Computed values

Compound, Symmetry, Case, observed, Functional, Remark, Result
VTiO4, Cmmm, "+1% (010) biaxial strain, out-of-plane dimension fixed", -, PBEsol+U, -, largest local magnetic moment (spin contribution) 1.037 Bohr magnetons
tin monoarsenide, Fm-3m, in the unit cell of SnSb, -, optB86b-vdW, -, computed energy gap 0.00 eV
AlGa2P3, P3m1, (11-20) in-plane biaxial strain of +1%, -, GW (G0W0@LDA), -, computed min. direct gap 2.333 eV
Ga5CoTi, P4/mmm, 12 GPa, -, WC, -, mean density of states in a window of roughly ±0.2 eV centred on EF 0.374 states/eV per atom
Mg2Zn3O5, R3m, "-3% uniaxial strain along [0001], other dimensions held", "Zn0.6Mg0.4O (alloy, wurtzite, P63mc): optical gap = 4.35 eV (film, 298 K, approximate, excitonic absorption edge, barrier layers, optical transmittance)", vdW-DF-cx, -, computed min. direct gap 1.384 eV
Ga7PAs6, R3, -, -, DFT-PBEsol, -, directional harmonic mean hole mass ⟨1/mh*⟩⁻¹ 0.091 m0; G_Hill 44.58 GPa; E_VRH 110.7 GPa; elastic stiffness constant C11 138.6 GPa; elastic stiffness constant C12 42.27 GPa
MoTaB4, P-6m2, -, -, WC, -, mean density of states in a window of roughly ±0.4 eV centred on EF 0.251 states/eV per atom
Hg2SnSe2Te, Imm2, -, -, LAK, doubtful: it includes the strain energy of another functional's geometry, enthalpy of formation 0.04 eV/atom